Simulation summary

[DFT-r2SCAN] ScCu2Au2Sn (Imm2, orthorhombic): average bond length from Au to its 6 closest atoms = 2.684 Å